Simulation summary

When an interstitial palladium atom in CuAu-I Ga0.5Al0.5As (atomically ordered alloy) is calculated with DD-RSH-CAM, the d_NN(Pd–Al) at q = +1 is 2.57 Å and the d_NN(Pd–As) at q = 0 is 2.57 Å. When an interstitial palladium atom in zinc-blende aluminum phosphide [F-43m] is calculated with DD-RSH-CAM, the d_NN(Pd–Al) at q = +2 is 2.55 Å and the d_NN(Pd–P) at q = +1 is 2.41 Å.